First-principles data

When Ti₆Mo₂CuNi₃ (I4mm) is calculated with r2SCAN+rVV10, the N(E) within ~0.4 eV of E_F is 1.029 states/eV per atom.
When TaRuNiCu (Pmmm) is calculated with HISS, the lowest zone-center optical phonon frequency (negative if imaginary) is 127.5 cm-1.
We ran HSE06 on K3Tl2InI6 (Cm) and found that its average volume per atom is 45.5 Å³ per atom.
We ran MACE-MPA-0 (machine-learned potential) on Ga₂Al (P4/mmm) and found that its average volume per atom is 18.4 Å³ per atom.
We ran r2SCAN on ZnInGaS₃Te (P1) and found that its mass per unit volume is 4.441 g/cm³, its average nearest-neighbor distance is 2.373 Å, its length of lattice vector a is 5.709 Å, its unit-cell edge length b is 5.719 Å, its lattice constant c is 6.585 Å and its average distance d_avg from S to the 3 nearest atoms is 2.384 Å.
We ran PET-OMat-S (machine-learned potential) on Hg₆S₄SeTe (P3m1) and found that its C44 is 12.54 GPa, its Poisson's ratio (Voigt–Reuss–Hill average) is 0.352, its polycrystalline P-wave velocity is 2.909 km/s, its transverse sound velocity v_t of the polycrystalline aggregate is 1.391 km/s and its θ_D^el is 151.3 K.
When CsRb2GaF6 (P-1) is calculated with WC (remark: doubtful), the hole conductivity effective mass (directional harmonic mean) is 4.325 m₀.
When tetrarooseveltite (BiAsO₄) is calculated with LDA, the theoretical E_g (direct) is 3.004 eV.